Computed values

unsupported (112) thin film of I41/amd anatase TiO2 with a thickness of 6 metal-atom layers, surface loading of 1 HCl for every 29 Å² of each face
functional: HSE06 on r²SCAN+rVV10 geometries
remark: not checked against measurements; sensitive to the arrangement of H; the k-mesh can miss a band edge
bulk-referenced electron affinity (average of the two surfaces): 5.84 eV

H-terminated Si(111) surface, one H atop each top Si atom, after F substitution of 0.9 H nm⁻², reaction H(surface) + 1/2 F2(g) → F(surface) + 1/2 H2(g), A = 1.15 nm² per surface cell
functional: r²SCAN+rVV10
remark: this method missed its lab check on metals
mean differential reaction energy over the range from zero to this coverage: -3.84 eV

gas-phase reaction Cu(acac)2 + H2O → Cu(OH)(acac) + Hacac, acac: acetylacetonato
functional: ωB97M-V//PBE0-D3(BJ)
remark: not checked against measurements
heat of reaction at 298 K (ΔH, negative if exothermic): 103.5 kJ mol⁻¹
reaction free energy at 298 K and 1 bar: 86 kJ mol⁻¹
reaction free energy at 500 K and 1 bar: 73 kJ mol⁻¹
reaction free energy at 700 K and 1 bar: 60 kJ mol⁻¹

reaction CH3C(CH3)CHC(CH3)CH3* → Hdmpd* + H* on Ru(0001), Hdmpd: 2,4-dimethyl-1,3-pentadiene
functional: harmonic transition-state theory on RPBE//rev-vdW-DF2
lg(k_fwd/s⁻¹) at 200 °C: 8.8
lg(k_fwd/s⁻¹) at 300 °C: 9.5
lg(k_fwd/s⁻¹) at 400 °C: 10.0
log₁₀(k_−1/s⁻¹), reverse step, per site with θ = 1 for each reacting adsorbate, T = 300 °C: 5.4

amorphous Si3N4 film surface with NH2 and NH site densities of 4.3 and 4.3 nm⁻², respectively, (tert-butylimido)tris(dimethylamido)tantalum adsorbed, slab cell with a surface area of 1.16 nm²
functional: rev-vdW-DF2//r²SCAN+rVV10
remark: not checked against measurements; crowded by its periodic images; one patch of a glass that a learned potential made; the slab has a lower form
molecular adsorption energy (negative if bound): -0.98 eV

cubic hafnium(III) nitride (Fm-3m), manganese-for-hafnium substitution
functional: r2SCAN
net Bader charge of manganese: 1.24 e
μ(Mn): 4.08 Bohr magnetons
trace of the relaxation volume tensor: -1.2 Å³
shortest manganese-nitrogen distance: 2.29 Å

surface step Zn(C2H5)(acac)* → Zn(C2H5)* + acac* on the Ni(111) surface, acac: acetylacetonate
functional: harmonic transition-state theory on optB88-vdW//rev-vdW-DF2
remark: the same calculation in rev-vdW-DF2 missed its lab check on barriers; no saddle was found on the path
lg(k_fwd/s⁻¹) at 200 °C: 12.9
lg(k_fwd/s⁻¹) at 300 °C: 13.0
lg(k_fwd/s⁻¹) at 400 °C: 13.1
log₁₀(k_−1/s⁻¹), reverse step, per site with θ = 1 for each reacting adsorbate, T = 300 °C: 12.1
log10 of the reactive sticking probability at 300 °C: 0.0

Cl⁻ production by DEA to gas-phase TaFCl2 with TaFCl as the neutral fragment
functional: PBE0-D3(BJ)//ωB97X-D3(BJ)
remark: not checked against measurements; a ground state's spin is unsure
thermochemical onset at 0 K: 1.28 eV